compound, symmetry, case, theory, result
Ca₂RhCuGa, Imm2, at p = 2 GPa, DFT-r2SCAN, longest distance from Ca to its first shell of neighbours 3.539 Å; change in volume -2.861 %
Ca₃MgO₄, Cmmm, -, DFT-r2SCAN, longest distance from Ca to its first shell of neighbours 2.404 Å
CaO2, Cmcm, -3% biaxial strain in the (001) plane, DFT-HSE06, longest distance from Ca to its first shell of neighbours 2.445 Å; strain normal to the (001) plane 1.453 %
Ca2MgPd2, Immm, +2.4% biaxial strain in the (001) plane, DFT-r2SCAN, longest distance from Ca to its first shell of neighbours 3.843 Å; strain normal to the (001) plane -2.100 %
CaZnP, C2/m, uniaxial strain ∥ [010]: +3%, DFT-HSE06, longest distance from Ca to its first shell of neighbours 3.269 Å; mean transverse strain -0.865 %
Ca2NiPtGa, Imm2, at 4.5 GPa, DFT-r2SCAN, longest distance from Ca to its first shell of neighbours 3.495 Å; change in volume -5.209 %